Simulation summary

- AsAuLa(11-20) surface [No. 156], 8.8-Å-thick slab: MS-PBEl E_vac − EF 3.97 eV
- CrNb2Ru(110) surface [No. 123], 6.6-Å-thick slab: mBEEF E_vac − EF 4.43 eV
- BiInRh(110) surface [No. 216], 6.8-Å-thick slab: DFT-LDA E_vac − EF 4.35 eV
- Co3Mo(100) surface [No. 59], 8.0-Å-thick slab: GGA-PBEsol E_vac − EF 5.10 eV
- FeMnTi2(110) surface [No. 225], 4.1-Å-thick slab: BEEF-vdW (remark: doubtful) E_vac − EF 4.35 eV
- Au2Bi2InSb, (11-20) surface slab, about 9 Å thick, orientation given in the ordered crystal's axes, with aluminum in place of the outermost indium: GGA-PBEsol E_vac − EF 4.18 eV
- WMo2AlN4 [P3m1], (11-20) surface, 4.4 Å film: GGA-PBEsol E_vac − EF 3.95 eV
- Co3V(111) surface [No. 221], 10.0-Å-thick slab: r²SCAN (remark: doubtful) E_vac − EF 5.04 eV